DFT results

La₈SnAs₅ in I4̄ by r²SCAN+rVV10 → cell volume per atom 28.6 Å³/atom
Sr2SnAsP in P21/m by r²SCAN+rVV10 → average electron effective mass 0.30 mₑ
ScNiAl in Pnma by r2SCAN → incompressibility 117 GPa
CsCmO₃ in Pm3̄m by r2SCAN → net magnetic moment 5 μB per formula unit, magnetization 0.69 T, spin polarisation at the Fermi level 100 %
CrAmO₆ in C2 by r²SCAN+rVV10 → average electron effective mass 4.60 mₑ
Sc2SbSe in P-6m2 by r2SCAN → average net Bader charge per Sc atom 1.56 e, average net Bader charge per Sb atom -1.65 e, average net Bader charge per Se atom -1.47 e
Ti₂NiP₂ in P6₃/mmc by r2SCAN → Ni NQCC (absolute value) 1.39 MHz, max. NQR freq. (Ni) 0.695 MHz
Cu₂O(SeO₄) in C2/m by r2SCAN → valence-band separation E_v1 − E_v2 within the VBM spin channel 0.00 eV
SrNi4Ge4 in I4/m by r2SCAN → average net Bader charge per Sr atom 1.44 e, average net Bader charge per Ni atom -0.36 e, average net Bader charge per Ge atom 0.00 e
Sc6GaTe5 in C2/m by r²SCAN+rVV10 → colour parameter L* 63, CIELAB a* (+ red, − green) 5, yellowness (b*) 4, colour coordinate C* (CIELAB) 6
SrCrN₂ in P2₁/c by r²SCAN shifted to the HSE06 gap → refractive index along the c axis at 589 nm 1.24, index of refraction for 589 nm light polarized perpendicular to the bc-plane 2.76, n (E ∥ b, λ = 589 nm) 3.71
NiPSe₄ in C2/m by r²SCAN+rVV10 → 400–700 nm absorption cross section per volume of a sphere in water in the small-particle limit 12 μm²/μm³, 700–1350 nm absorption cross section per volume of a sphere in water in the small-particle limit 5.2 μm²/μm³